Calculations on Mg2BN2H (space group Imm2) with DFT-r2SCAN yield a heat of formation of -0.84 eV/atom.
With DFT-r2SCAN, we obtain for Cr3Si11O16Se9 (space group P-3m1) a largest site-resolved magnetic moment of 2.91 μB, a magnetization of 0.00 T and an energy by which FM order is favored over the best competing order of -26 meV per magnetic atom.
With r2SCANh, we obtain for CaHfO3 (space group R3c) a heat of formation of -3.66 eV/atom. Experiment gives CaHfO3 (Pnma) a formation enthalpy of -433 kcal/mol (298 K).
With r2SCAN+U, we obtain for CaCo4O5 (space group Pnnm) a total magnetic moment per atom of 0.00 Bohr magnetons per atom.